Bi4As2Se3 in P-3m1
functional: r2SCAN with spin-orbit coupling
signed inversion gap at the r2SCAN level (positive if normal, negative if inverted): -0.34 eV

tetradymite-type Bi2Te2Se in R-3m
functional: r2SCAN with spin-orbit coupling
signed inversion gap at the r2SCAN level (positive if normal, negative if inverted): -0.25 eV

rhombohedral CdGaSbTe in R3m
functional: r2SCAN with spin-orbit coupling
signed inversion gap at the r2SCAN level (positive if normal, negative if inverted): 0.26 eV

tetragonal AgHg2GaTe4 in I-42m
functional: r2SCAN with spin-orbit coupling
signed inversion gap at the r2SCAN level (positive if normal, negative if inverted): 0.08 eV

tetragonal In2SbP in I-42d
functional: r2SCAN with spin-orbit coupling
signed inversion gap at the r2SCAN level (positive if normal, negative if inverted): 0.39 eV